DFT results

r2SCAN gives Re diffusion by exchange with a vacancy in cubic W (wolfram) (Pm$\bar{3}$n) (on W's site, paired with a vacancy of W) a Bader charge of Re (in the lowest state) of -0.92 e, a magnetic moment of Re (in the lowest state) of 0 μB, a relaxation volume (in the lowest state) of -8.0 Å³ and a shortest Re-W distance (in the lowest state) of 2.71 Å.
r2SCAN gives Re diffusion by exchange with a vacancy in trigonal W$_2$C (tungsten hemicarbide) (P$\bar{3}$1m) (on W's site, paired with a vacancy of W) a Bader charge of Re (at the transition state) of 0.29 e, a magnetic moment of Re (at the transition state) of 0 μB, a relaxation volume (at the transition state) of -4.3 Å³, a shortest Re-C distance (at the transition state) of 2.06 Å and a shortest Re-W distance (at the transition state) of 2.61 Å.